| Crystal | Case | Method | Remark | log10(equilibrium coverage) of the molecularly adsorbed species at 250 °C, as a fraction of sites and with reactions neglected |
|---|---|---|---|---|
| β-phase Si3N4 (0001) facet with areal densities [Cl] = 6.0 nm⁻² and [NH] = 6.0 nm⁻² | (dimethylamino)trimethylsilane adsorbed, in-plane cell area 1.50 nm², pressure of the gas 10 Pa | transition-state theory on optB88-vdW//r²SCAN+rVV10 | not checked against measurements | -7.6 |